Simulation summary

1. CsLaTe2 in R-3m: r2SCAN+D3(BJ)-ATM computed E_g^dir 2.394 eV
2. Ti2SbTe2 in R-3m, sheet, 2 layers: HSEsol computed electronic band gap 0.00 eV